## filled skutterudite ThOs4P12
r²SCAN results
nearest neighbours (P–P): 2.33 Å
nearest neighbours (Os–P): 2.36 Å
nearest neighbours (Th–P): 3.10 Å

## InPa2Se6 (C2/m, No. 12)
r2SCAN+rVV10 results
states at the Fermi level: 0.29 per eV per atom

## Yb2Cl3 (C2/m, No. 12)
r2SCAN+rVV10 results
nearest neighbours (Yb–Cl): 2.68 Å

## Sc2AsTe (P6_3/mmc, No. 194)
r²SCAN results
electrons per atom (filled shells, Sc 3d): 1.9
band centre from the Fermi level (filled shells, Sc 3d): -2.80 eV
electrons per atom (filled shells, As 4s): 1.6
band centre from the Fermi level (filled shells, As 4s): -11.47 eV
electrons per atom (filled shells, As 4p): 4.1
band centre from the Fermi level (filled shells, As 4p): -3.39 eV

## Ag2RhF6 (P4_2/mnm, No. 136)
r²SCAN results
magnetisation: 0.087 T
spin polarisation at Fermi level: -100 %

## V5FeIr4 (P4/mmm)
r²SCAN results
interband ε2 (0.5 eV): 76
interband ε2 (0.75 eV): 55
interband ε2 (1 eV): 32
interband ε2 (1.25 eV): 30
interband ε2 (1.5 eV): 31
interband ε2 (2 eV): 30

## Mg2HgF6 (P-31m, No. 162)
r²SCAN results
field gradient Vzz (Mg): 0.54 ×10²¹ V/m²
field gradient's asymmetry (Mg): 0.00
quadrupole coupling size (Mg): 2.61 MHz
highest NQR line (Mg): 0.783 MHz
field gradient Vzz (F): 5.94 ×10²¹ V/m²
field gradient's asymmetry (F): 0.89

## Pd2ZrTe4 (Cmcm, No. 63)
r²SCAN results
reflectance (450 nm): 48 %
reflectance (550 nm): 56 %
reflectance (633 nm): 58 %
reflectance (650 nm): 59 %

## Cu2NiSnO4 (P2/m, No. 10)
r2SCAN+U results
gap slope with pressure: 21.5 meV/GPa
calculated gap slope with log volume: -2.96 eV
calculated least direct gap slope with log volume: -2.91 eV
log moment slope with log volume: 0.02
hydrostatic bulk modulus: 138 GPa

## tetragonal spinel copper chromite
GW (G₀W₀@HSE06) results
calculated band gap: 2.70 eV

## La3Rh4Sn2 (C2/m, No. 12)
r²SCAN results
mean Bader charge (La): 1.44 e
mean Bader charge (Rh): -1.04 e
mean Bader charge (Sn): -0.08 e

## ZrMoO4 (I41/amd)
r2SCAN+U results
electron density of states mass: 2.3 m_e
effective density of conduction states at 300 K: 8.9e+19 per cm³
distance to the next conduction band of its spin: 0.00 eV
distance to the conduction bottom of the other spin: 0.51 eV
hole mass: 2.1 m_e
hole density of states mass: 3.2 m_e